| formula | case | theory | remark | result |
|---|---|---|---|---|
| Si0.5Ge0.5(100) with Si–Ge dimers each carrying OH on the Si and H on the Ge, the OH alternating sides along the row | reaction O-H* + Ru(tmm)(CO)3 → O-Ru(CO)3(tmm·H)* (Ru(tmm)(CO)3 = tricarbonyl(trimethylenemethane)ruthenium) at a full inhibitor layer of (dimethylamino)trimethylsilane (bound by SiMe3(NMe2) + H* → SiC3H9* + C2H7N; 3.3 per nm²), less one molecule per cell,, 1.22 nm² cell, gas at 10 Pa | transition-state theory on HSE06-D3(BJ)//r2SCAN+rVV10 | not checked against measurements; one random arrangement of the alloy; with estimated vibrations | Arrhenius E_a of the reaction from the adsorbed state at 250 °C 1.54 eV; decadic logarithm of the rate coefficient in s⁻¹ for reaction out of the adsorbed state at 250 °C -2.8; log10 k_r (reverse reaction, k_r in s⁻¹) at 250 °C 3.2; log10 of the one-way (forward) rate per site in s⁻¹ at 250 °C, with no reverse reaction -11.6 |
| clean (0001) facet of Co | reaction C6H9* + H2O → hexyne + OH* at a full inhibitor layer of 3-hexyne (bound by hexyne → C6H9* + ½ H2; 3.4 per nm²), 1.47 nm² cell, gas at 10 Pa | transition-state theory on r2SCAN+rVV10 | this method missed its lab check on layers' densities and losses; a higher saddle may lie on the way | Arrhenius E_a of the reaction from the adsorbed state at 250 °C 0.70 eV; log10(A / s⁻¹) for the reaction from the adsorbed state at 250 °C 10.1; decadic logarithm of the rate coefficient in s⁻¹ for reaction out of the adsorbed state at 250 °C 3.3; log10 k_r (reverse reaction, k_r in s⁻¹) at 250 °C 3.2; log10 of the reactive uptake coefficient at 250 °C -9.0 |
| bare Rh(111) | reaction [C4H9S]* + HfCl4 → Cl* + [C4H9S]HfCl3 at a full inhibitor layer of butanethiol (bound by BuSH → C4H9S* + ½ H2; 7.0 per nm²), less one molecule per cell,, 0.99 nm² cell, gas at 10 Pa | transition-state theory on rev-vdW-DF2//r2SCAN+rVV10 | not checked against measurements; a higher saddle may lie on the way; from a constrained structure, not a true saddle; its electronic state is in doubt; r2SCAN+rVV10's magnetism here may be an artefact; the reference layer relaxed to a lower form; with estimated vibrations | Arrhenius E_a of the reaction from the adsorbed state at 250 °C 2.88 eV; decadic logarithm of the rate coefficient in s⁻¹ for reaction out of the adsorbed state at 250 °C -15.7; log10 of the reactive uptake coefficient at 250 °C -30.0 |
| a-HfO2 with an OH site density of 6.7 sites/nm² | reaction O-H* + HfCp(OMe)3 → O-Hf(OMe)3* + CpH (HfCp(OMe)3 = (cyclopentadienyl)trimethoxohafnium) at a full inhibitor layer of (dimethylamino)trimethylsilane (bound by SiMe3(NMe2) + H* → SiC3H9* + C2H7N; 2.5 per nm²), less one molecule per cell,, 1.19 nm² cell, gas at 10 Pa | transition-state theory on optB88-vdW//r2SCAN+rVV10 | not checked against measurements; one patch of a glass that a learned potential made; with estimated vibrations | Arrhenius E_a of the reaction from the adsorbed state at 250 °C 0.83 eV; decadic logarithm of the rate coefficient in s⁻¹ for reaction out of the adsorbed state at 250 °C 4.0; log10 k_r (reverse reaction, k_r in s⁻¹) at 250 °C -2.0; log10 of the reactive uptake coefficient at 250 °C -3.7 |
| hexagonal-phase La2O3(0001) hydroxylated to 10.0 OH groups/nm² | reaction [C4H9S]* + MoO2Cl2 → Cl* + [C4H9S]MoO2Cl at a full inhibitor layer of butanethiol (bound by BuSH + OH* → C4H9S* + H2O; 5.8 per nm²), less one molecule per cell,, 1.20 nm² cell, gas at 10 Pa | transition-state theory on r2SCAN+rVV10 | not checked against measurements; from a constrained structure, not a true saddle; other bonds change too; the products lie above the transition state; the slab has a lower form; the surface has many forms, and lower ones may exist; with estimated vibrations | Arrhenius E_a of the reaction from the adsorbed state at 400 °C 0.05 eV; log10(A / s⁻¹) for the reaction from the adsorbed state at 400 °C 11.3; decadic logarithm of the rate coefficient in s⁻¹ for reaction out of the adsorbed state at 400 °C 10.9; log10 of the reactive uptake coefficient at 400 °C -2.7 |
| Si(100)-(2×1), with one H on each dimer atom | reaction Si-H* + Hf(OiPr)4 → Si-OiPr* + HfH(OiPr)3 (Hf(OiPr)4 = tetraisopropoxohafnium), 2.36 nm² cell, gas at 10 Pa | transition-state theory on r2SCAN+rVV10 | this method missed its lab check on sticking probabilities | Arrhenius E_a of the reaction from the adsorbed state at 250 °C 0.92 eV; log10(A / s⁻¹) for the reaction from the adsorbed state at 250 °C 11.9; decadic logarithm of the rate coefficient in s⁻¹ for reaction out of the adsorbed state at 250 °C 3.0; log10 k_r (reverse reaction, k_r in s⁻¹) at 250 °C 6.9; log10 of the reactive uptake coefficient at 250 °C -10.1 |
| amorphous Si3N4 with 4.3 NH2 and 4.3 NH per nm² | reaction [C9H21NO3Si]H* + Hf(NMe2)4 → [C9H21NO3Si]Hf(NMe2)3* + HNMe2 (Hf(NMe2)4 = tetrakis(dimethylamido)hafnium) at a full inhibitor layer of (3-aminopropyl)triethoxysilane (bound by APTES → SiC9H22NO3* + H*; 1.7 per nm²), 1.16 nm² cell, gas at 10 Pa | transition-state theory on ωB97M-V//r2SCAN+rVV10 | not checked against measurements; an unconfirmed saddle; its edge-sharing tetrahedra may be unusually reactive; one patch of a glass that a learned potential made; the reference layer relaxed to a lower form; the slab has a lower form; with estimated vibrations | Arrhenius E_a of the reaction from the adsorbed state at 250 °C 0.69 eV; decadic logarithm of the rate coefficient in s⁻¹ for reaction out of the adsorbed state at 250 °C 6.5; log10 k_r (reverse reaction, k_r in s⁻¹) at 250 °C 7.1; log10 of the reactive uptake coefficient at 250 °C -8.4 |
| Mo native oxide, modeled as a-MoO3 with 4.1 OH/nm² | reaction Ru(EtCp)2 → C14H17Ru* + H* (by C-H scission, and then H2O leaves to the gas; Ru(EtCp)2 = bis(ethylcyclopentadienyl)ruthenium) at a full inhibitor layer of 3-hexyne (bound by hexyne + H* → C6H11*; 2.7 per nm²), less one molecule per cell,, 1.46 nm² cell, gas at 10 Pa | transition-state theory on HSE06-D3(BJ)//r2SCAN+rVV10 | not checked against measurements; from a constrained structure, not a true saddle; one patch of a glass that a learned potential made; with estimated vibrations | Arrhenius E_a of the reaction from the adsorbed state at 250 °C 1.28 eV; decadic logarithm of the rate coefficient in s⁻¹ for reaction out of the adsorbed state at 250 °C 1.3; log10 k_r (reverse reaction, k_r in s⁻¹) at 250 °C 1.3; log10 of the reactive uptake coefficient at 250 °C -10.0 |
| amorphous RuO2 film on Ru(0001) bearing 3.8 OH/nm² (model of the native oxide on Ru) | reaction Ru(tmm)(CO)3 → Ru(tmm)(CO)2* + CO (Ru(tmm)(CO)3 = tricarbonyl(trimethylenemethane)ruthenium) at a full inhibitor layer of acetylacetone (enol) (bound by Hacac + OH* → C5H7O2* + H2O; 2.5 per nm²), 1.57 nm² cell, gas at 10 Pa | transition-state theory on rev-vdW-DF2//r2SCAN+rVV10 | not checked against measurements; from a constrained structure, not a true saddle; its electronic state is in doubt; one patch of a glass that a learned potential made; the constraint may raise the top; the true top may be higher; with estimated vibrations | Arrhenius E_a of the reaction from the adsorbed state at 250 °C 1.77 eV; decadic logarithm of the rate coefficient in s⁻¹ for reaction out of the adsorbed state at 250 °C -4.3; log10 of the reactive uptake coefficient at 250 °C -14.9 |
| bare C54 TiSi2(001) surface | reaction Hf(MeCp)2Me2 → Hf(MeCp)2Me* + Me* (Hf(MeCp)2Me2 = dimethylbis(methylcyclopentadienyl)hafnium), 1.57 nm² cell, gas at 10 Pa | transition-state theory on optB88-vdW//r2SCAN+rVV10 | r2SCAN+rVV10 missed its lab check on sticking probabilities; includes a rearrangement of the surface; its electronic state is in doubt; the saddle may be that of another motion; the slab has a lower form | Arrhenius E_a of the reaction from the adsorbed state at 250 °C 0.52 eV; decadic logarithm of the rate coefficient in s⁻¹ for reaction out of the adsorbed state at 250 °C 6.0; log10 of the one-way (forward) rate per site in s⁻¹ at 250 °C, with no reverse reaction 4.1 |
| bare WC(0001), ending in W | reaction HfCl4 → HfCl3* + Cl* at a full inhibitor layer of aniline (bound by aniline → C6H6N* + ½ H2; 3.4 per nm²), 0.88 nm² cell, gas at 10 Pa | transition-state theory on rev-vdW-DF2//r2SCAN+rVV10 | not checked against measurements; the inhibitors move aside, over an unknown barrier; the layer has a lower form; with estimated vibrations | Arrhenius E_a of the reaction from the adsorbed state at 250 °C 1.17 eV; decadic logarithm of the rate coefficient in s⁻¹ for reaction out of the adsorbed state at 250 °C 1.8; log10 k_r (reverse reaction, k_r in s⁻¹) at 250 °C -8.0; log10 of the reactive uptake coefficient at 250 °C -9.1 |
| bare Cu(111) | reaction RuCpEt(CO)2 → Ru(C5H5)Et(CO)* + CO* (RuCpEt(CO)2 = dicarbonyl(cyclopentadienyl)(ethyl)ruthenium) at a full inhibitor layer of aniline (bound by aniline → C6H6N* + ½ H2; 5.4 per nm²), 1.48 nm² cell, gas at 10 Pa | transition-state theory on rev-vdW-DF2//r2SCAN+rVV10 | not checked against measurements; a structure isn't fully relaxed; a surface atom is drawn up, over an unknown barrier; from a constrained structure, not a true saddle; its electronic state is in doubt; with estimated vibrations | Arrhenius E_a of the reaction from the adsorbed state at 250 °C 2.83 eV; decadic logarithm of the rate coefficient in s⁻¹ for reaction out of the adsorbed state at 250 °C -15.0; log10 of the reactive uptake coefficient at 250 °C -29.9 |
| amorphous SiO2 with 4.1 OH per nm² | reaction [C6H5O]* + HfCl4 → Cl* + [C6H5O]HfCl3 at a full inhibitor layer of phenol (bound by phenol + OH* → C6H5O* + H2O; 4.1 per nm²), 1.45 nm² cell, gas at 10 Pa | transition-state theory on optB88-vdW//r2SCAN+rVV10 | not checked against measurements; one patch of a glass that a learned potential made; the slab has a lower form; with estimated vibrations | Arrhenius E_a of the reaction from the adsorbed state at 250 °C 2.39 eV; decadic logarithm of the rate coefficient in s⁻¹ for reaction out of the adsorbed state at 250 °C -11.4; log10 k_r (reverse reaction, k_r in s⁻¹) at 250 °C -4.6; log10 of the desorption rate constant of the gaseous product in s⁻¹ at 250 °C 11.3; log10 of the reactive uptake coefficient at 250 °C -22.2 |
| bare Mo(110) | reaction Mo(CO)6 → Mo(CO)6* (between the inhibitors) at a full inhibitor layer of iodoethane (bound by EtI → C2H5* + I*; 2.6 per nm²), 1.54 nm² cell, gas at 10 Pa | transition-state theory on r2SCAN+rVV10 | not checked against measurements; from a constrained structure, not a true saddle; the inhibitors move aside, over an unknown barrier; the top is only an upper limit; the top may be a constrained point on the way into the layer; with estimated vibrations | Arrhenius E_a of the reaction from the adsorbed state at 250 °C 0.27 eV; log10(A / s⁻¹) for the reaction from the adsorbed state at 250 °C 13.5; decadic logarithm of the rate coefficient in s⁻¹ for reaction out of the adsorbed state at 250 °C 10.8; log10 k_r (reverse reaction, k_r in s⁻¹) at 250 °C -9.7; log10 of the reactive uptake coefficient at 250 °C -3.3 |
| bare Pt(111) | reaction Hf(NMe2)4 → C8H23HfN4* + H* (by C-H scission; Hf(NMe2)4 = tetrakis(dimethylamido)hafnium) at a full inhibitor layer of acetic acid (bound by AcOH → C2H3O2* + ½ H2; 7.2 per nm²), less one molecule per cell,, 1.67 nm² cell, gas at 10 Pa | transition-state theory on r2SCAN+rVV10 | not checked against measurements; from a constrained structure, not a true saddle; with estimated vibrations | Arrhenius E_a of the reaction from the adsorbed state at 250 °C 1.41 eV; log10(A / s⁻¹) for the reaction from the adsorbed state at 250 °C 13.1; decadic logarithm of the rate coefficient in s⁻¹ for reaction out of the adsorbed state at 250 °C -0.4; log10 of the reactive uptake coefficient at 250 °C -11.4 |
| bare TiN(100) | reaction [C5H7O2]* + Mo(C6H6)2 → [C5H7O2]Mo(C6H6)* + C6H6 at a full inhibitor layer of acetylacetone (enol) (bound by Hacac → C5H7O2* + ½ H2; 3.4 per nm²), less one molecule per cell,, 1.78 nm² cell, gas at 10 Pa | transition-state theory on r2SCAN+rVV10 | not checked against measurements; its electronic state is in doubt; the top may be a constrained point on the way into the layer; with estimated vibrations | Arrhenius E_a of the reaction from the adsorbed state at 250 °C 1.27 eV; decadic logarithm of the rate coefficient in s⁻¹ for reaction out of the adsorbed state at 250 °C 0.5 |
| amorphous Al2O3 with 7.2 F per nm² | reaction Hf(NEtMe)4 → Hf(NEtMe)3* + NEtMe* (Hf(NEtMe)4 = tetrakis(ethylmethylamido)hafnium), 2.22 nm² cell, gas at 10 Pa | transition-state theory on HSE06-D3(BJ)//r2SCAN+rVV10 | r2SCAN+rVV10 missed its lab check on sticking probabilities; includes a rearrangement of the surface; one patch of a glass that a learned potential made; the slab has a lower form | Arrhenius E_a of the reaction from the adsorbed state at 250 °C 0.77 eV; decadic logarithm of the rate coefficient in s⁻¹ for reaction out of the adsorbed state at 250 °C 5.3 |
| clean (0001) facet of Ru | reaction Ru(EtCp)2 → C14H17Ru* + H* (by C-H scission; Ru(EtCp)2 = bis(ethylcyclopentadienyl)ruthenium) at a full inhibitor layer of 1-hexene (bound by BuCHCH2 → C6H11* + ½ H2; 4.4 per nm²), less one molecule per cell,, 1.57 nm² cell, gas at 10 Pa | transition-state theory on rev-vdW-DF2//r2SCAN+rVV10 | not checked against measurements; an unconfirmed saddle; with estimated vibrations | Arrhenius E_a of the reaction from the adsorbed state at 250 °C 0.52 eV; decadic logarithm of the rate coefficient in s⁻¹ for reaction out of the adsorbed state at 250 °C 7.8; log10 k_r (reverse reaction, k_r in s⁻¹) at 250 °C 7.3; log10 of the reactive uptake coefficient at 250 °C -3.0 |
| bare tetragonal W2N(001), β-Mo2N-type | reaction Ru(tmm)(CO)3 → C7H5O3Ru* + H* (by C-H scission, on the surface's metal atoms; Ru(tmm)(CO)3 = tricarbonyl(trimethylenemethane)ruthenium), 1.46 nm² cell, gas at 10 Pa | transition-state theory on r2SCAN+rVV10 | this method missed its lab check on sticking probabilities; the adsorbed molecule has a nearly broken bond; the slab has a lower form | Arrhenius E_a of the reaction from the adsorbed state at 250 °C 0.50 eV; log10(A / s⁻¹) for the reaction from the adsorbed state at 250 °C 13.0; decadic logarithm of the rate coefficient in s⁻¹ for reaction out of the adsorbed state at 250 °C 8.2 |
| clean (110) facet of W | reaction HfCp(NMe2)3 → C11H22HfN3* + H* (by C-H scission; HfCp(NMe2)3 = (cyclopentadienyl)tris(dimethylamido)hafnium) at a full inhibitor layer of (dimethylamino)dimethyl(octyl)silane (bound by SiMe2(nOct)(NMe2) → SiC11H26N* + CH3*; 1.3 per nm²), 1.48 nm² cell, gas at 10 Pa | transition-state theory on optB88-vdW//r2SCAN+rVV10 | not checked against measurements; an unconfirmed saddle; with estimated vibrations | Arrhenius E_a of the reaction from the adsorbed state at 250 °C 1.03 eV; decadic logarithm of the rate coefficient in s⁻¹ for reaction out of the adsorbed state at 250 °C -1.7; log10 k_r (reverse reaction, k_r in s⁻¹) at 250 °C 8.8; log10 of the reactive uptake coefficient at 250 °C -10.2 |
| NiSi(010) without adsorbates, in the Pnma convention that takes b as the shortest axis | reaction Hf(NMe2)4 → Hf(NMe2)3* + NMe2* (with further changes of bonds; Hf(NMe2)4 = tetrakis(dimethylamido)hafnium), 1.13 nm² cell, gas at 10 Pa | transition-state theory on r2SCAN+rVV10 | this method missed its lab check on sticking probabilities; a lower path may exist; crowded by its periodic images; other bonds change too; the slab has a lower form | Arrhenius E_a of the reaction from the adsorbed state at 250 °C 1.00 eV; log10(A / s⁻¹) for the reaction from the adsorbed state at 250 °C 13.6; decadic logarithm of the rate coefficient in s⁻¹ for reaction out of the adsorbed state at 250 °C 4.0; log10 k_r (reverse reaction, k_r in s⁻¹) at 250 °C 0.1; log10 of the one-way (forward) rate per site in s⁻¹ at 250 °C, with no reverse reaction 3.7 |
| OH-terminated wz-CoO(0001), 5.7 bridge-bonded OH per nm², a model for cobalt's native oxide | reaction [C4H9S]* + Ru(tmm)(CO)3 → [C4H9S]Ru(tmm)(CO)2* + CO (Ru(tmm)(CO)3 = tricarbonyl(trimethylenemethane)ruthenium) at a full inhibitor layer of butanethiol (bound by BuSH + OH* → C4H9S* + H2O; 5.7 per nm²), 1.40 nm² cell, gas at 10 Pa | transition-state theory on HSE06-D3(BJ)//r2SCAN+rVV10 | not checked against measurements; from a constrained structure, not a true saddle; with estimated vibrations | Arrhenius E_a of the reaction from the adsorbed state at 250 °C 6.45 eV; decadic logarithm of the rate coefficient in s⁻¹ for reaction out of the adsorbed state at 250 °C -49.1; log10 of the reactive uptake coefficient at 250 °C -64.5 |
| clean CoSi2(111) surface with Si-Co-Si trilayer termination | reaction MoCl5 → MoCl4* + Cl* at a full inhibitor layer of aniline (bound by aniline → C6H6N* + H*; 3.6 per nm²), 1.10 nm² cell, gas at 10 Pa | transition-state theory on r2SCAN+rVV10 | not checked against measurements; an unconfirmed saddle; the adsorbed precursor is ionized, so this holds only at about one per cell; with estimated vibrations | Arrhenius E_a of the reaction from the adsorbed state at 400 °C 0.30 eV; log10(A / s⁻¹) for the reaction from the adsorbed state at 400 °C 11.2; decadic logarithm of the rate coefficient in s⁻¹ for reaction out of the adsorbed state at 400 °C 8.9; log10 of the one-way (forward) rate per site in s⁻¹ at 400 °C, with no reverse reaction 3.6 |
| amorphous InGaZnO4 with 6.9 OH per nm² | reaction O-H* + Hf(MeCp)2Me(OMe) → O-Hf(MeCp)2Me* + MeOH (Hf(MeCp)2Me(OMe) = methoxo(methyl)bis(methylcyclopentadienyl)hafnium), 1.16 nm² cell, gas at 10 Pa | transition-state theory on HSE06-D3(BJ)//r2SCAN+rVV10 | r2SCAN+rVV10 missed its lab check on sticking probabilities; one patch of a glass that a learned potential made; the slab has a lower form; with estimated vibrations | Arrhenius E_a of the reaction from the adsorbed state at 250 °C 0.42 eV; decadic logarithm of the rate coefficient in s⁻¹ for reaction out of the adsorbed state at 250 °C 9.7; log10 k_r (reverse reaction, k_r in s⁻¹) at 250 °C 5.1; log10 of the reactive uptake coefficient at 250 °C 0.0 |